Simulation summary

rev-vdW-DF2//r2SCAN+rVV10 predicts that an inhibitor layer of bis(dimethylamino)dimethylsilane (bound by SiMe2(NMe2)2 → SiC6H17N2* + ½ H2) on bare Cu(111) surface (1.48 nm² cell) (remark: r2SCAN+rVV10 missed its lab check on layers' densities and losses; the full layer is unfavourable at 200 °C and 100 Pa; this layer may not form) has a ΔE_rxn per added molecule, 1.3 → 2 nm⁻² of 0.37 eV and a ΔE_rxn per added molecule, 2 → 2.7 nm⁻² of -0.03 eV.